AM05 run on ScGaAl2N4 in Cm, no. 8 (remark: doubtful: it includes the strain energy of another functional's geometry) finished: enthalpy of formation = -1.32 eV per atom
PET-MAD-S 1.6 (machine-learned potential) run on Nb6Al2InC3 in Cm, no. 8 finished: enthalpy of formation = -0.57 eV per atom
DFT-PBEsol run on AuAgCu in I4mm finished: enthalpy of formation = -0.01 eV per atom
DFT (r2SCAN) run on CoAg3C6P6 in P-31m, no. 162 finished: enthalpy of formation = 1.09 eV per atom
hybrid DFT (HSE06) run on La2PtSe in R-3m, no. 166 finished: enthalpy of formation = -1.69 eV per atom
DFT (r2SCAN) run on MgBe2ZnS4 in P-42m, no. 111 finished: enthalpy of formation = -1.22 eV per atom
optB88-vdW run on Ge5Si2C in Cmm2, no. 35 finished: enthalpy of formation = 0.27 eV per atom
DFT (r2SCAN) run on Mg4MnSe2Te3 in Imm2, no. 44 (remark: not the ground state) finished: enthalpy of formation = -1.11 eV per atom